We ran LAK on r2SCAN geometries on 4H-SiC:Be (P63mc, [Be] = 3.0×10²¹ cm⁻³, 6.25% of C sites) (periodic array of neutral dopants, site beside 4 Si (quasi-cubic), at the undoped r2SCAN lattice, site symmetry 3m, no spin-orbit coupling) (remark: not checked against measurements; another form is close in energy, and other methods may prefer it; the valence band edge is ill-defined) and found that its calculated mean energy of the third-lowest minority-spin impurity band in the gap (above the valence band edge) is 1.60 eV, its calculated bottom of the third-lowest minority-spin impurity band in the gap (above the valence band edge) is 0.85 eV, its calculated top of the third-lowest minority-spin impurity band in the gap (above the valence band edge) is 2.33 eV, its filling of the third-lowest minority-spin impurity band in the gap is 6.0 %, its share on Be of the third-lowest minority-spin impurity band in the gap is 30 % and its share on Be's neighbors of the third-lowest minority-spin impurity band in the gap is 37 %. When 4H-SiC:Mn (P63mc, [Mn] = 3.0×10²¹ cm⁻³, 6.25% of C sites) (periodic array of neutral dopants, site beside 4 Si (hexagonal), at the undoped r2SCAN lattice, site symmetry m, no spin-orbit coupling) is calculated with LAK on r2SCAN geometries (remark: not checked against measurements; another form is close in energy, and other methods may prefer it), the calculated mean energy of the third-lowest minority-spin impurity band in the gap (above the valence band edge) is 1.26 eV, the calculated bottom of the third-lowest minority-spin impurity band in the gap (above the valence band edge) is 0.95 eV, the calculated top of the third-lowest minority-spin impurity band in the gap (above the valence band edge) is 1.53 eV, the filling of the third-lowest minority-spin impurity band in the gap is 100 %, the share on Mn of the third-lowest minority-spin impurity band in the gap is 63 % and the share on Mn's neighbors of the third-lowest minority-spin impurity band in the gap is 17 %.